First-principles data

## Al3Ni2 (P-3m1), C trapped at a vacancy of Ni, C adjacent to 4 Al
PBEsol on rescaled r2SCAN geometries results
remark: not checked against measurements
binding energy of interstitial C to the vacancy (positive if they attract, without zero-point energy): 1.04 eV
binding energy of interstitial C to the vacancy (positive if they attract, with zero-point energy from r2SCAN): 1.07 eV